Computed values

r²SCAN+rVV10 gives Ge2Si7Cl (space group R-3m) a formation energy of -0.2 eV atom⁻¹. r2SCAN gives Cs2AgSbF6 (space group Fm-3m, cubic) a calculated Eg of 2.7 eV. r2SCAN gives BaGaSnH (space group P3m1) a density ρ of 5.59 g/cm^3, an energy relative to competing phases of -16 meV atom⁻¹ and a cohesive energy per atom of 3.24 eV atom⁻¹. r2SCAN gives LiNbO3 (space group Fmm2, orthorhombic) a formation energy of -2.6 eV atom⁻¹. Experiment gives LiNbO3 (R3c) a formation enthalpy of -1338 kJ/mol. PBEsol+DMFT at 600 K with a fixed double counting, paramagnetic predicts that VMn2H2 (space group P-3m1, trigonal) (double counting: fixed, kelvin: 600) has a charge gap of the paramagnetic DMFT solution of 0.0 eV, a ratio of the DMFT effective mass to the band mass of 2.1, a DMFT Sommerfeld coefficient Cel/T per formula unit of 24.2 mJ/(mol K²), a largest long-time local moment (z component, paramagnetic DMFT) of 1.0 μB and a largest unscreened (instantaneous) local moment along one axis within DMFT of 2.24 μB. PBE predicts that Ba3MgTe4 (space group I-43m, cubic) has a magnetic moment per atom of 0.0 μB/atom. r²SCAN+rVV10 predicts that Y2SnSe5 (space group C2/c, monoclinic) has a density ρ of 5.78 g/cm^3, an energy relative to competing phases of 101 meV atom⁻¹, a cohesive energy per atom of 4.64 eV atom⁻¹ and a Fermi-level density of states of 0.08 per eV per atom. r²SCAN+rVV10 gives NiSe2 (space group P-3m1, trigonal) a density ρ of 6.64 g/cm^3, an energy relative to competing phases of 5 meV atom⁻¹, a cohesive energy per atom of 3.78 eV atom⁻¹ and a Fermi-level density of states of 0.43 per eV per atom. Experiment gives NiSe2 (Pa-3) a density of 6.7948 g/cm³ (300 K). PBE gives NdRu2Si2 (space group I4/mmm, tetragonal) a formation energy of -0.9 eV atom⁻¹. r²SCAN+rVV10 gives (SF2)(N3S3F3) (space group P1, triclinic) a magnetic moment per atom of 0.0 μB/atom. PBE gives α-Bi2Se3 a magnetic moment per atom of 0.0 μB/atom. PBEsol against the same mixture predicts that Ra2BaPtPo2 (space group P-3m1, trigonal) (compare: mixture) has a PBEsol energy relative to the mixture of competing phases of 98 meV atom⁻¹.